Computed values

1. CoNiAsI [P3m1, trigonal], on the lattice of CoNiPI: rSCAN electronic DOS in a window of about ±0.2 eV centered on the Fermi energy 0.891 states/eV per atom, mean Fermi speed 3.098 10⁵ m/s
2. ReMoO6 [P4/mnc, tetragonal]: PBE (remark: doubtful: it includes the strain energy of another functional's geometry) energy relative to the ordered P4212 structure -11.23 meV per atom
3. BiScN2 [C2/m], on the lattice of YScN2: PBEsol calculated band gap E_g 0.18 eV
4. ordered Hf0.5Zr0.5O2 [Pmmn, orthorhombic]: r2SCAN+rVV10 heat of formation -3.80 eV atom⁻¹